| Crystal | Space group | Case | Functional | Remark | Result |
|---|---|---|---|---|---|
| GaInNAs | Pmn2_1 | - | PET-OMAD-S (machine-learned potential) | - | enthalpy of formation -0.15 eV/atom |
| ordered Cd0.5Hg0.5S | P-4m2 | external pressure of 8 GPa | DFT (LDA) | without LO-TO splitting | top zone-centre optical mode 333 cm-1 |
| AuGaSe2O8 | C2/m | - | r²SCAN+D4 | without LO-TO splitting | top zone-centre optical mode 933 cm-1 |
| InSnAs | F-43m | - | DFT-r2SCAN | - | density 5.949 g/cm^3; mean NN distance 3.035 Å; lattice parameter along the a axis 7.010 Å; average As-site bond length (4 nearest neighbors) 3.035 Å |
| ordered In0.75Al0.25P0.5Sb0.5 | Pmm2 | - | DFT-r2SCAN | - | lattice parameter along the a axis 4.315 Å; lattice parameter b 4.350 Å; length of lattice vector c 12.23 Å; density 4.895 g/cm^3; mean NN distance 2.615 Å |
| disilicon carbide | I-4m2 | using the Ge2C cell parameters | HSE03+SOC | - | calculated band gap 0.60 eV |
| K2ZnSiS4 | I-4 | - | DFT-PBEsol | without LO-TO splitting | top zone-centre optical mode 503 cm-1 |
| CaZn2Ag2 | I4/mmm | - | DFT-r2SCAN | - | N(E) within ~0.2 eV of EF 0.411 states/eV per atom; Drude plasma energy ħω_p averaged over directions 6.532 eV; basal-plane Drude plasma energy ħω_p 6.402 eV; Drude plasma energy ħω_p along the c axis 6.785 eV; direction-averaged ρλ 10.73 10⁻¹⁶ Ω m²; ρ0λ within the basal plane 11.07 10⁻¹⁶ Ω m² |